DFT results

## Ti₂NbIr₅ [Pbam], 193Ir Mössbauer resonance
r2SCAN results
⟨δ⟩ relative to Ir metal: 0.84 mm/s

## C14H26N2O12Zn [P-1]
r²SCAN+rVV10 shifted to the HSE06 gap results
real part of the refractive index at 589 nm with the electric field 15° off the a axis: 1.48
principal refractive index at 589 nm (24° from b): 1.73
refractive index n for 589 nm light polarised at 32° to the c axis: 1.84